Relaxed structures from a DFT study of interstitial F at the metastable form of the coincidence interface of tetragonal MoSi2(110) with O-terminated α-quartz SiO2(0001)

They can include metastable forms and reference structures, such as a clean host or a free molecule. Learned potentials proposed many of the starting structures, and made any amorphous part.

A periodic cell (Mo47O84Si129), relaxed in r2SCAN with the first 48 atoms held:
260
Lattice="13.5521 0 0 6.7438 11.755 0 -0.3492 -0.0214 22.9423" pbc="T T T"
Si 16.511 5.204 0.283
Si 14.201 8.97 0.311
Si 11.928 5.315 0.405
Si 16.348 10.415 0.366
Si 7.39 2.471 0.475
Si 7.372 5.053 0.524
Si 7.349 10.39 0.49
Si 11.913 10.464 0.505
Si 9.685 6.475 0.552
Si 2.932 2.704 0.697
Mo 14.153 3.912 0.733
Mo 16.514 7.814 0.707
Mo 9.684 11.626 0.666
Mo 9.665 3.846 0.772
Si 14.214 6.468 0.814
Mo 7.365 7.794 0.77
Mo 11.899 7.837 0.845
Mo 18.674 11.575 0.752
Mo 14.141 11.664 0.805
Si 5.2 1.276 0.875
Si 9.543 1.252 0.949
Mo 5.162 3.832 0.851
Si 5.188 6.374 0.884
Si 9.77 9.127 0.893
Si 18.676 9.068 0.992
Si 13.552 1.611 1.136
Si 11.629 4.915 20.429
Si 16.412 6.561 20.674
Si 6.897 3.696 20.789
Si 12.889 10.057 20.752
Si 10.749 0.169 20.889
Si 2.037 1.526 20.91
O 11.441 3.391 20.943
Si 7.869 8.209 20.998
O 2.691 5.187 21.535
O 13.506 8.804 21.571
O 2.252 0.127 21.681
O 7.321 2.45 21.734
O 11.479 5.898 21.707
O 16.265 7.817 21.652
O 6.627 4.956 21.784
O 17.121 10.687 21.896
O 12.354 11.065 21.929
O 11.217 1.247 22.045
O 7.086 9.258 22.014
O 1.825 2.641 22.101
O 8.364 7.029 22.054
Si 11.406 2.902 22.54
Mo 1.792 1.88 2.916
Si 8.567 3.2 2.943
Si 10.797 4.497 2.888
Si 15.301 4.523 2.928
Si 15.344 7.141 2.949
Si 13.052 8.45 2.944
Si 8.543 11.032 2.92
Si 13.061 11.016 2.934
Si 17.54 11.029 2.919
Si 8.526 0.548 3.038
Si 4.021 0.558 2.974
Mo 6.281 1.886 3.043
Mo 10.826 1.867 3.02
Si 4.04 3.224 2.996
Si 13.04 3.302 2.958
Si 6.294 4.476 2.959
Mo 4.027 5.825 3.042
Mo 8.548 5.821 2.97
Mo 13.064 5.837 2.991
Si 6.303 7.11 3.006
Si 10.813 7.126 2.973
Si 8.506 8.405 2.963
Si 17.524 8.415 3.047
Mo 6.287 9.724 3.044
Mo 10.779 9.74 3.049
Mo 15.318 9.725 3.042
Si 13.062 0.469 3.098
Si 5.177 1.243 5.219
Si 0.659 1.256 5.246
Si 9.707 1.256 5.237
Si 2.881 2.543 5.225
Mo 14.192 3.844 5.225
Mo 9.682 3.853 5.243
Si 7.434 5.16 5.224
Si 11.932 5.165 5.24
Si 9.653 6.447 5.211
Si 5.138 6.455 5.237
Si 14.166 6.464 5.219
Si 9.667 9.077 5.226
Si 14.188 9.087 5.222
Mo 9.639 11.706 5.239
Si 7.425 2.548 5.259
Si 11.93 2.554 5.252
Mo 5.156 3.852 5.261
Si 2.889 5.163 5.257
Mo 7.408 7.76 5.261
Mo 11.925 7.766 5.251
Mo 16.435 7.767 5.277
Si 5.154 9.077 5.252
Si 7.404 10.363 5.266
Si 11.92 10.375 5.258
Si 16.42 10.376 5.251
Mo 14.17 11.694 5.265
Mo 18.692 11.688 5.271
Si 4.02 0.578 7.46
Si 8.557 0.6 7.499
Si 13.037 0.593 7.519
Mo 1.757 1.901 7.494
Mo 6.298 1.894 7.512
Mo 10.799 1.917 7.502
Si 4.036 3.214 7.494
Si 8.573 3.209 7.546
Si 6.28 4.501 7.515
Si 15.311 4.502 7.547
Mo 4.016 5.824 7.503
Mo 8.548 5.797 7.515
Mo 13.064 5.796 7.508
Si 6.286 7.108 7.526
Si 10.806 7.111 7.467
Si 15.306 7.15 7.495
Si 8.531 8.405 7.516
Si 13.077 8.445 7.543
Si 17.57 8.426 7.521
Mo 6.271 9.706 7.492
Mo 10.774 9.727 7.48
Mo 15.3 9.744 7.512
Si 8.51 11.027 7.511
Si 13.045 11.036 7.518
Si 17.57 11.055 7.523
Si 13.049 3.201 7.565
Si 10.81 4.482 7.576
Mo 5.131 3.854 9.646
Si 5.092 1.258 9.68
Si 14.13 1.264 9.72
Si 2.913 2.46 9.682
Si 9.714 6.45 9.722
Si 14.206 6.511 9.708
Mo 7.44 7.717 9.736
Mo 11.982 7.777 9.681
Mo 16.404 7.852 9.737
Si 11.837 10.377 9.737
Si 16.369 10.466 9.707
Mo 9.571 11.662 9.684
Mo 14.082 11.704 9.749
Mo 18.686 11.728 9.686
Si 9.77 1.284 9.773
Si 7.354 2.579 9.785
Mo 14.288 3.832 9.829
Mo 9.715 3.859 9.827
Si 7.455 5.118 9.762
Si 12.035 5.105 9.819
Si 2.95 5.233 9.779
Si 5.107 6.457 9.775
Si 9.704 9.034 9.771
Si 5.189 9.124 9.785
Si 7.338 10.324 9.758
Mo 14.117 9.155 10.55
Mo 11.938 2.487 10.82
Si 15.533 3.885 11.93
Si 8.852 11.338 11.931
Si 6.676 0.516 11.963
O 9.921 3.694 11.967
Si 7.531 6.763 11.961
Si 16.661 8.68 11.958
Si 12.451 7.82 12.077
O 3.429 3.175 12.379
O 5.317 1.228 12.554
O 12.426 1.965 12.637
O 0.735 0.006 12.712
O 15.507 9.63 12.697
O 8.582 5.847 12.807
O 6.155 6.707 12.883
O 13.516 6.881 12.884
O 17.96 8.799 12.935
O 9.502 10.21 12.884
O 15.22 4.83 13.211
O 11.286 8.168 13.16
O 7.593 0.242 13.284
Si 9.309 4.437 13.257
Si 4.414 2.318 13.373
Si 13.29 0.968 13.576
Si 5.408 7.827 13.784
Si 14.273 5.933 13.936
Si 10.353 9.272 13.867
Si 15.103 10.7 13.891
O 5.467 3.288 14.116
O 8.146 3.57 14.059
O 10.506 4.803 14.3
O 3.415 1.519 14.369
O 6.574 8.742 14.429
O 12.271 0.06 14.458
O 14.299 1.773 14.575
O 16.428 11.199 14.633
O 9.27 8.465 14.743
O 11.341 10.257 14.68
O 13.154 5.169 14.798
O 15.296 6.858 14.791
O 14.038 9.957 14.844
O 4.455 7.094 14.854
Si 6.824 3.479 15.007
Si 2.156 1.758 15.379
Si 11.656 5.024 15.407
Si 7.827 8.611 15.454
Si 17.756 11.634 15.455
Si 12.635 10.149 15.644
Si 16.634 6.974 15.704
O 6.63 4.859 15.829
O 2.33 3.209 16.041
O 6.91 2.231 16.051
O 10.721 1.271 16.226
O 11.331 6.392 16.219
O 7.614 7.291 16.324
O 7.851 9.946 16.336
O 11.732 3.737 16.383
O 2.211 0.588 16.491
O 12.452 8.84 16.546
O 18.054 10.446 16.52
O 12.67 11.529 16.459
O 3.246 5.642 16.58
O 16.467 8.304 16.606
Si 7.18 5.881 16.951
Si 6.484 1.118 17.155
Si 11.178 2.471 17.215
Si 2.575 4.312 17.189
Si 11.874 7.508 17.254
Si 8.415 11.069 17.332
Si 17.261 9.409 17.491
O 8.511 5.226 17.588
O 14.689 4.711 17.805
O 7.826 0.694 17.966
O 6.001 6.203 18.012
O 5.292 1.662 18.112
O 9.888 2.981 18.053
O 13.136 6.905 18.052
O 12.355 1.908 18.184
O 10.625 7.981 18.179
O 9.618 10.46 18.234
O 7.158 11.52 18.227
O 3.608 3.724 18.266
O 16.155 10.259 18.327
O 4.811 8.629 18.394
Si 9.251 4.326 18.698
Si 14.064 5.824 18.805
Si 15.231 11.411 19.014
Si 13.139 0.83 19.104
Si 4.438 2.63 19.103
Si 5.452 7.293 19.084
Si 10.244 9.247 19.118
O 10.467 5.199 19.332
O 15.284 6.599 19.507
O 8.128 3.947 19.784
O 13.113 5.034 19.829
O 11.613 9.706 19.828
O 14.028 10.736 19.84
O 18.789 11.718 19.949
O 9.461 0.521 19.995
O 0.663 1.582 20.047
O 3.351 1.818 19.994
O 5.512 3.396 20.023
O 4.326 6.577 19.97
O 6.756 7.71 19.959
O 9.137 8.804 20.219

A slab (FMo47O84Si129, net moment 3.6 μB), relaxed in r2SCAN with the first 48 atoms held:
261
Lattice="13.5521 0 0 6.7438 11.755 0 0 0 35.91" pbc="T T F"
Si 11.629 4.915 14.984
Si 16.412 6.561 15.229
Si 6.897 3.696 15.343
Si 12.889 10.057 15.307
Si 10.749 0.169 15.443
Si 2.037 1.526 15.464
O 11.441 3.391 15.498
Si 7.869 8.209 15.552
O 16.243 5.187 16.089
O 13.506 8.804 16.125
O 2.252 0.127 16.235
O 16.265 7.817 16.206
O 7.321 2.45 16.288
O 6.627 4.956 16.338
O 11.479 5.898 16.261
O 17.121 10.687 16.451
O 12.354 11.065 16.483
O 11.217 1.247 16.599
O 8.364 7.029 16.608
O 7.086 9.258 16.568
O 1.825 2.641 16.655
Si 11.406 2.902 17.094
Si 16.162 5.183 17.779
Si 13.852 8.949 17.808
Si 11.579 5.293 17.901
Si 15.999 10.393 17.863
Si 7.041 2.45 17.971
Si 7.023 5.032 18.02
Si 9.335 6.453 18.048
Si 6.999 10.368 17.986
Si 11.564 10.442 18.001
Si 2.583 2.683 18.193
Mo 13.804 3.891 18.23
Mo 16.165 7.792 18.203
Mo 9.335 11.605 18.162
Mo 18.325 11.553 18.248
Mo 4.813 3.811 18.348
Mo 9.316 3.824 18.268
Si 13.864 6.447 18.31
Mo 7.016 7.773 18.266
Mo 11.55 7.816 18.341
Mo 13.792 11.643 18.301
Si 9.194 1.23 18.445
Si 4.851 1.255 18.372
Si 4.839 6.353 18.38
Si 9.421 9.106 18.389
Si 18.327 9.046 18.489
Si 13.203 1.589 18.633
O 3.881 2.5 6.499
O 10.236 9.24 6.722
O 4.845 1.264 6.787
O 8.737 5.082 6.783
O 5.331 7.554 6.795
O 12.909 1.067 6.859
O 15.032 11.205 6.994
O 15.057 5.23 7.104
O 7.735 10.997 7.831
Si 4.483 2.302 7.989
O 8.232 6.041 7.981
O 17.542 9.39 7.968
Si 13.52 0.512 8.24
Si 9.96 9.833 8.201
O 15.643 4.262 8.252
Si 9.052 4.679 8.317
Si 5.044 8.122 8.279
O 9.098 11.273 8.27
O 16.186 9.049 8.382
Si 15.354 10.523 8.403
O 5.634 3.256 8.569
Si 14.589 5.442 8.642
O 10.538 4.72 8.89
O 6.376 8.697 8.984
O 9.104 8.716 9.005
O 11.325 10.265 8.961
O 12.277 0.007 9.148
O 14.402 1.549 9.117
O 8.248 3.499 9.057
O 13.102 5.117 9.102
O 3.601 1.774 9.211
O 14.003 10.099 9.202
O 4.312 7.109 9.307
O 16.296 11.525 9.265
O 15.155 6.666 9.515
Si 6.761 3.431 9.706
Si 7.731 8.614 9.849
Si 11.732 4.973 9.938
Si 2.19 1.686 9.991
Si 12.584 10.152 9.962
Si 17.696 11.651 10.051
Si 16.591 6.887 10.26
O 6.504 4.808 10.511
O 7.721 7.203 10.639
O 6.719 2.171 10.706
O 2.066 3.099 10.771
O 11.419 6.328 10.763
O 12.419 8.805 10.839
O 10.794 1.25 10.924
O 11.861 3.714 10.943
O 7.771 9.833 10.924
O 3.32 5.497 11.05
O 17.889 10.366 11.033
O 12.563 11.432 10.963
O 2.283 0.478 11.073
O 16.437 8.123 11.303
Si 7.166 5.938 11.452
Si 6.375 0.979 11.726
Si 11.921 7.546 11.7
Si 11.227 2.506 11.811
Si 2.563 4.262 11.754
Si 8.367 10.994 11.862
Si 17.18 9.345 12.06
O 8.472 5.298 12.174
O 14.734 4.816 12.39
O 7.762 0.605 12.496
O 6.014 6.391 12.492
O 9.907 3.072 12.574
O 13.176 7.022 12.58
O 10.683 8.016 12.655
O 7.104 11.534 12.724
O 5.236 1.49 12.769
O 3.619 3.658 12.812
O 9.529 10.408 12.839
O 12.353 1.989 12.864
O 16.08 10.187 12.913
O 18.323 8.712 13.035
Si 9.235 4.38 13.247
Si 14.056 5.914 13.349
Si 5.429 7.358 13.639
Si 15.216 11.386 13.56
Si 13.136 0.826 13.657
Si 4.445 2.579 13.665
Si 10.252 9.216 13.651
O 10.439 5.234 13.931
O 15.244 6.667 14.124
O 13.086 5.095 14.349
O 8.138 3.957 14.356
O 11.607 9.699 14.395
O 9.471 0.506 14.526
O 4.319 6.571 14.507
O 14.038 10.762 14.459
O 18.806 11.709 14.536
O 14.227 1.551 14.611
O 3.371 1.828 14.618
O 5.53 3.379 14.559
O 6.721 7.722 14.56
O 9.173 8.721 14.779
Mo 1.442 1.856 20.423
Si 8.218 3.176 20.433
Si 10.449 4.474 20.378
Si 14.954 4.502 20.421
Si 14.996 7.12 20.445
Si 12.706 8.432 20.437
Si 8.194 11.011 20.418
Si 12.713 10.995 20.432
Si 17.192 11.008 20.417
Si 3.674 0.538 20.473
Si 8.175 0.526 20.536
Mo 10.477 1.846 20.518
Mo 5.931 1.86 20.544
Si 3.692 3.2 20.492
Si 12.69 3.278 20.45
Si 5.945 4.452 20.457
Mo 3.68 5.804 20.536
Mo 8.198 5.8 20.471
Mo 12.716 5.816 20.49
Si 5.954 7.088 20.502
Si 10.464 7.107 20.465
Si 8.157 8.385 20.46
Si 17.175 8.394 20.546
Mo 5.942 9.704 20.541
Mo 14.969 9.704 20.538
Si 12.712 0.45 20.599
Mo 10.43 9.722 20.553
Si 4.828 1.217 22.724
Si 9.359 1.225 22.715
Si 13.863 1.234 22.739
Si 2.54 2.523 22.718
Mo 9.338 3.822 22.742
Mo 13.844 3.824 22.726
Si 7.08 5.137 22.714
Si 11.587 5.146 22.719
Si 16.1 5.142 22.749
Si 4.79 6.43 22.735
Si 9.305 6.428 22.695
Si 13.823 6.451 22.712
Mo 11.58 7.754 22.742
Si 9.319 9.057 22.728
Si 13.847 9.068 22.727
Si 18.362 9.055 22.742
Si 16.078 10.353 22.741
Si 7.072 2.518 22.755
Si 11.583 2.526 22.767
Mo 4.809 3.825 22.756
Mo 7.056 7.741 22.764
Mo 16.096 7.741 22.77
Si 7.058 10.342 22.766
Si 11.579 10.361 22.761
Mo 9.29 11.684 22.753
Mo 13.827 11.673 22.781
Mo 18.343 11.667 22.773
Si 10.456 7.115 24.931
Si 3.672 0.539 24.979
Si 12.701 0.539 25.025
Si 8.209 0.588 25.031
Mo 1.425 1.875 24.988
Mo 5.932 1.875 25.016
Si 3.686 3.176 25.035
Si 8.219 3.193 24.997
Si 5.914 4.456 24.997
Si 10.457 4.498 25.02
Si 14.963 4.495 25.006
Mo 3.675 5.775 25.003
Mo 8.193 5.787 24.987
Mo 12.704 5.809 24.982
Si 5.94 7.075 25.031
Si 14.969 7.139 25.007
Si 8.18 8.37 25.024
Si 12.73 8.433 25.046
Si 17.238 8.413 24.994
Mo 5.931 9.688 24.996
Mo 10.427 9.704 24.982
Mo 14.969 9.733 25.006
Si 8.171 10.999 25.022
Si 17.219 11.01 25.046
Mo 10.479 1.887 25.059
Si 12.702 3.199 25.069
Si 12.708 11.003 25.063
Si 13.787 1.387 27.136
Si 4.754 1.094 27.229
Si 2.578 2.329 27.218
Si 7.106 2.548 27.218
Mo 9.351 3.872 27.204
Mo 13.887 3.899 27.207
Si 7.007 5.038 27.184
Si 9.418 6.457 27.175
Si 13.896 6.459 27.214
Mo 7.09 7.613 27.241
Mo 11.598 7.773 27.205
Mo 16.11 7.801 27.177
Si 7.036 10.109 27.242
Mo 9.218 11.595 27.201
Mo 13.806 11.707 27.245
Mo 18.375 11.664 27.239
Mo 4.782 3.757 27.278
Si 11.645 5.162 27.322
Si 16.143 5.325 27.294
Si 4.77 6.427 27.286
Si 9.358 9.015 27.271
Si 18.385 8.988 27.299
Si 11.473 10.343 27.314
Si 16.072 10.403 27.287
Si 9.374 1.226 27.431
Mo 11.544 2.56 27.513
Mo 13.814 9.159 27.594
Si 7.094 11.711 28.924
Si 2.48 3.775 28.965
Si 8.146 5.868 29.031
Si 5.86 1.942 29.098
Si 12.825 7.285 29.305
Si 15.06 7.861 29.403
F 15.624 8.156 30.87

A slab (FMo47O84Si129, net moment 3.6 μB), relaxed in r2SCAN with the first 48 atoms held:
261
Lattice="13.5521 0 0 6.7438 11.755 0 0 0 35.91" pbc="T T F"
Si 11.629 4.915 14.984
Si 16.412 6.561 15.229
Si 6.897 3.696 15.343
Si 12.889 10.057 15.307
Si 10.749 0.169 15.443
Si 2.037 1.526 15.464
O 11.441 3.391 15.498
Si 7.869 8.209 15.552
O 16.243 5.187 16.089
O 13.506 8.804 16.125
O 2.252 0.127 16.235
O 16.265 7.817 16.206
O 7.321 2.45 16.288
O 6.627 4.956 16.338
O 11.479 5.898 16.261
O 17.121 10.687 16.451
O 12.354 11.065 16.483
O 11.217 1.247 16.599
O 8.364 7.029 16.608
O 7.086 9.258 16.568
O 1.825 2.641 16.655
Si 11.406 2.902 17.094
Si 16.162 5.183 17.779
Si 13.852 8.949 17.808
Si 11.579 5.293 17.901
Si 15.999 10.393 17.863
Si 7.041 2.45 17.971
Si 7.023 5.032 18.02
Si 9.335 6.453 18.048
Si 6.999 10.368 17.986
Si 11.564 10.442 18.001
Si 2.583 2.683 18.193
Mo 13.804 3.891 18.23
Mo 16.165 7.792 18.203
Mo 9.335 11.605 18.162
Mo 18.325 11.553 18.248
Mo 4.813 3.811 18.348
Mo 9.316 3.824 18.268
Si 13.864 6.447 18.31
Mo 7.016 7.773 18.266
Mo 11.55 7.816 18.341
Mo 13.792 11.643 18.301
Si 9.194 1.23 18.445
Si 4.851 1.255 18.372
Si 4.839 6.353 18.38
Si 9.421 9.106 18.389
Si 18.327 9.046 18.489
Si 13.203 1.589 18.633
O 3.885 2.494 6.499
O 10.235 9.238 6.722
O 4.848 1.258 6.79
O 8.733 5.081 6.782
O 5.329 7.552 6.796
O 12.908 1.065 6.859
O 15.033 11.204 6.993
O 15.055 5.23 7.102
O 7.734 10.996 7.832
Si 4.485 2.299 7.989
O 8.228 6.04 7.98
O 17.542 9.39 7.968
Si 13.52 0.511 8.241
O 15.642 4.261 8.249
Si 9.96 9.832 8.202
Si 9.051 4.68 8.316
Si 5.044 8.122 8.28
O 9.097 11.272 8.27
O 16.186 9.049 8.382
Si 15.354 10.522 8.403
O 5.637 3.253 8.568
Si 14.589 5.441 8.641
O 10.537 4.726 8.887
O 6.377 8.696 8.983
O 9.104 8.715 9.007
O 11.324 10.264 8.961
O 12.276 0.008 9.149
O 14.402 1.548 9.117
O 8.25 3.499 9.058
O 13.102 5.115 9.103
O 3.601 1.774 9.211
O 14.002 10.099 9.201
O 4.312 7.109 9.309
O 16.296 11.525 9.265
O 15.155 6.665 9.514
Si 6.762 3.43 9.706
Si 7.73 8.614 9.85
Si 11.731 4.973 9.938
Si 2.19 1.686 9.991
Si 12.584 10.152 9.962
Si 17.695 11.649 10.052
Si 16.59 6.886 10.26
O 6.504 4.808 10.51
O 7.72 7.204 10.641
O 6.72 2.171 10.708
O 2.064 3.098 10.772
O 11.421 6.327 10.765
O 12.42 8.804 10.839
O 10.792 1.244 10.929
O 11.856 3.71 10.938
O 7.77 9.834 10.923
O 3.319 5.496 11.049
O 17.888 10.361 11.03
O 12.562 11.432 10.962
O 2.283 0.478 11.073
O 16.434 8.121 11.304
Si 7.166 5.936 11.452
Si 6.375 0.978 11.726
Si 11.921 7.545 11.7
Si 11.226 2.504 11.812
Si 2.562 4.261 11.754
Si 8.366 10.994 11.862
Si 17.18 9.343 12.059
O 8.472 5.296 12.172
O 14.733 4.816 12.39
O 7.762 0.604 12.496
O 6.015 6.387 12.495
O 9.906 3.07 12.575
O 13.176 7.023 12.581
O 10.683 8.016 12.655
O 7.103 11.535 12.724
O 5.236 1.489 12.769
O 3.618 3.657 12.812
O 9.528 10.408 12.839
O 12.354 1.991 12.864
O 16.081 10.187 12.913
O 18.323 8.709 13.033
Si 9.235 4.379 13.247
Si 14.056 5.914 13.349
Si 5.429 7.357 13.64
Si 15.216 11.385 13.56
Si 13.136 0.827 13.657
Si 4.445 2.578 13.665
Si 10.251 9.216 13.651
O 10.439 5.234 13.93
O 15.244 6.667 14.124
O 13.087 5.095 14.349
O 8.138 3.957 14.356
O 11.607 9.699 14.394
O 9.471 0.506 14.526
O 4.319 6.57 14.508
O 14.038 10.761 14.459
O 18.806 11.71 14.535
O 14.227 1.551 14.611
O 3.371 1.828 14.618
O 5.531 3.379 14.558
O 6.722 7.722 14.56
O 9.174 8.721 14.78
Mo 1.443 1.857 20.423
Si 8.218 3.177 20.433
Si 10.449 4.475 20.381
Si 14.954 4.502 20.423
Si 14.995 7.118 20.445
Si 12.704 8.43 20.44
Si 8.196 11.012 20.419
Si 12.712 10.993 20.43
Si 17.192 11.008 20.418
Si 3.675 0.538 20.473
Si 8.176 0.525 20.532
Mo 10.478 1.847 20.515
Mo 5.933 1.86 20.543
Si 3.694 3.201 20.493
Si 12.691 3.279 20.451
Si 5.947 4.452 20.459
Mo 3.679 5.804 20.535
Mo 8.198 5.8 20.474
Mo 12.716 5.816 20.491
Si 5.955 7.087 20.5
Si 10.464 7.105 20.47
Si 8.159 8.384 20.459
Si 17.175 8.394 20.544
Mo 5.943 9.703 20.54
Mo 14.968 9.703 20.537
Si 12.715 0.451 20.599
Mo 10.431 9.72 20.552
Si 4.825 1.217 22.726
Si 9.358 1.225 22.71
Si 13.867 1.236 22.743
Si 2.544 2.524 22.719
Mo 9.336 3.825 22.742
Mo 13.847 3.825 22.726
Si 7.082 5.135 22.727
Si 11.588 5.149 22.726
Si 4.792 6.428 22.729
Si 9.303 6.425 22.712
Si 13.821 6.451 22.716
Mo 11.574 7.75 22.75
Si 9.323 9.057 22.726
Si 13.841 9.062 22.726
Si 18.362 9.056 22.738
Si 16.077 10.35 22.738
Si 7.076 2.522 22.755
Si 11.585 2.526 22.764
Mo 4.813 3.829 22.757
Si 16.098 5.141 22.751
Mo 7.061 7.736 22.762
Mo 16.093 7.741 22.768
Si 7.061 10.349 22.759
Si 11.579 10.359 22.76
Mo 9.294 11.685 22.752
Mo 13.826 11.668 22.771
Mo 18.342 11.67 22.764
Si 3.686 0.54 25.004
Si 8.21 0.573 25.009
Si 12.71 0.551 25.021
Mo 1.434 1.879 24.992
Mo 5.938 1.869 24.986
Mo 10.48 1.87 25.046
Si 3.69 3.184 25.026
Si 8.195 3.173 25.018
Si 5.925 4.465 25.028
Si 10.461 4.491 24.995
Si 14.962 4.497 25.015
Mo 3.675 5.78 24.993
Mo 8.191 5.78 25.048
Mo 12.697 5.808 24.987
Si 5.928 7.08 25.004
Si 10.441 7.106 24.958
Si 14.97 7.137 25.012
Si 8.187 8.39 24.99
Si 17.229 8.411 24.984
Mo 5.928 9.706 24.976
Mo 10.434 9.704 24.982
Mo 14.965 9.717 25.002
Si 8.184 11.011 25.023
Si 12.708 10.997 25.04
Si 17.214 11.007 25.034
Si 12.702 3.2 25.076
Si 12.726 8.426 25.072
Si 13.815 1.413 27.143
Si 2.655 2.312 27.228
Mo 4.775 3.793 27.217
Mo 9.378 3.775 27.202
Mo 13.88 3.918 27.217
Mo 7.054 7.701 27.174
Mo 11.548 7.769 27.208
Mo 16.122 7.807 27.179
Si 18.385 9.009 27.239
Si 7.048 10.165 27.205
Mo 9.222 11.602 27.218
Mo 13.811 11.665 27.177
Mo 18.384 11.664 27.23
Si 4.859 1.191 27.251
Si 7.03 2.488 27.26
Si 11.628 5.157 27.31
Si 16.124 5.336 27.261
Si 9.338 6.401 27.298
Si 4.771 6.453 27.286
Si 13.883 6.478 27.262
Si 9.335 9.024 27.252
Si 11.492 10.37 27.312
Si 16.055 10.395 27.264
Si 9.344 1.181 27.396
Si 6.94 5.116 27.367
Mo 11.543 2.538 27.505
Mo 13.789 9.101 27.68
Si 2.509 3.791 28.935
Si 7.082 11.733 28.921
Si 8.387 4.483 29.302
Si 7.651 6.621 29.253
Si 12.741 7.194 29.333
Si 14.972 7.725 29.406
F 7.987 3.624 30.592
